When zinc-blende beryllium selenide is calculated with HSE06, the calculated VBM–CBM gap is 3.49 eV. As measured, it has a band gap of 4.0 eV. When MgO [Fm-3m] (start: r²SCAN) is calculated with G0W0 from r2SCAN, the min. Eg^dir (G0W0, r2SCAN start) is 8.11 eV and the Eg,dir − Eg (G0W0 on r2SCAN) is 0.00 eV. In experiments on it, the band gap is 7.67 eV (ground-state structure, not zinc-blende). When Al₄GeC₄ [P6₃mc, hexagonal] is calculated with HSE06, the calculated smallest valence-to-conduction band separation at the same k-point is 1.98 eV. We ran TASK on HgGa₂Si₆Se₂ [P-3m1, trigonal] and found that its calculated energy difference ΔEg between the smallest direct and fundamental band gaps in TASK is 0.41 eV. When Ti₆AlC₄ [Cmcm, orthorhombic] is calculated with r²SCAN, the volume per atom is 12.1 Å³/atom. We ran r2SCAN+U on MoBO3 [P6322] and found that its calculated VBM–CBM gap is 3.59 eV. When LiSiB₆ [Imma, orthorhombic] is calculated with r2SCAN+rVV10, the bulk modulus is 164 GPa. We ran HSE06, with r2SCAN's spin-orbit correction on barium digermanate (BaGe₂O₅) [Cmce, orthorhombic] and found that its calculated photodiode band gap is 3.96 eV. We ran LDA on Rb₂LiSi₄As₅Te₂ [Cmc2₁, orthorhombic] and found that its elastic shear modulus is 16 GPa and its Young's modulus E is 42 GPa. When Ca₆Ti₃Ta₅N₁₄ [R-3m, rhombohedral] is calculated with r²SCAN, the transparency bandwidth above the lowest plasmon energy is 0.00 eV, the photon-energy span of the hyperbolic band is 0.13 eV, the chroma in the L*a*b* color space is 8, the L* is 53, the a* (CIE 1976 L*a*b*) is -6 and the b* is -6. We ran r²SCAN on Ag3Au2In [Pmmm] and found that its bulk modulus is 107 GPa. When SrSb₄Se₄ [P-3m1, trigonal] is calculated with vdW-DF-cx, the density is 5.80 g cm⁻³, the decomposition energy (negative if stable) is 53 meV/atom and the density of states at the Fermi level is 0.03 per eV per atom. We ran r2SCAN with the coupling to phonons on YScSe₂ [R3m, rhombohedral] and found that its linear specific heat coefficient γel (r2SCAN, incl. any SOC correction) is 2.93 mJ/(mol K²). When Gd2Sn2O7 [Fd-3m] (temperature: 300) is calculated with r²SCAN, the four-phonon contribution to the total scattering rate of heat-carrying phonons at 300 K (BTE, r2SCAN) is 8.4 % and the Λ at κ_cum/κL = 0.5 (r2SCAN phonon BTE, 300 K) is 82.3 nm. When GeVO₄ [I4₁md, tetragonal] is calculated with r2SCAN+U, the phonon mean free path at 50% cumulative lattice thermal conductivity at 300 K (BTE, r2SCAN+U) is 48.5 nm and the four-phonon scattering fraction for heat-carrying modes at 300 K from the Boltzmann transport equation with r2SCAN+U is 4.0 %. When dilithium sulfide (Li₂S) [P6₃/mmc, hexagonal] (anion: S) is calculated with HSE06+D3, the energy change on hydrolysis to give H₂S is 0.13 eV per H₂O.